DFT results

Formula & Space group & Functional & Remark & Highest zone-center phonon frequency [cm-1] \\
\hline
rhombohedral TiSbP3O12 & R3c, no. 161 & DFT-r2SCAN & has imaginary modes; without LO-TO splitting & 1284 \\
EuIrSi3 & I4mm & DFT-r2SCAN & without LO-TO splitting & 384 \\